Calculated properties

an O vacancy near the interface of amorphous HfO2 on amorphous Al2O3 (3.1 Å into the amorphous Al2O3 from interface 2, at a site bonded to 3 Al) was studied in r2SCAN (remark: one site in one model; a metastable level in HSE06; the defect moves or rebonds away from this site; not converged with the cell's size; a lower structure may be missing; the same calculation in HSE06 missed its lab check), where its thermodynamic transition level ε(+2/+1) relative to the valence band maximum of amorphous HfO2 equals 3.46 eV.